Simulation summary

When a neutral Ca vacancy defect (Vac_Ca) in TiIn₂CaO₆ [R3, #146] (simulation box of 40 atoms) is calculated with r2SCAN meta-GGA, the average outward movement of the atoms coordinating the defect site is 0.122 Å and the maximum change in position of a host atom is 0.226 Å. When a neutral La vacancy defect (Vac_La) in AlLaGeO₅ [C2/c, #15] (simulation box of 32 atoms) is calculated with HSE06 hybrid DFT, the average outward movement of the atoms coordinating the defect site is 0.104 Å and the maximum change in position of a host atom is 0.369 Å. When a neutral As vacancy defect (Vac_As) in NbBaAs [P4/nmm, #129] (simulation box of 48 atoms) is calculated with r2SCAN meta-GGA, the average outward movement of the atoms coordinating the defect site is -0.032 Å and the maximum change in position of a host atom is 0.039 Å. When a neutral Cd vacancy defect (Vac_Cd) (site 4 of 7) in HgCd₇S₈ [P3m1, #156] (simulation box of 48 atoms) is calculated with r2SCAN meta-GGA, the average outward movement of the atoms coordinating the defect site is -0.075 Å and the maximum change in position of a host atom is 0.122 Å.